Calculated properties

Within vdW-DF2, SiH2Cl2 on the clean WC(0001) surface, W-terminated (coverage 1.14 per nm², intact) (remark: at best metastable, as a reacted form is lower in r2SCAN+rVV10) is found to have a d_min(Si_ads-W_surf) of 2.57 angstrom.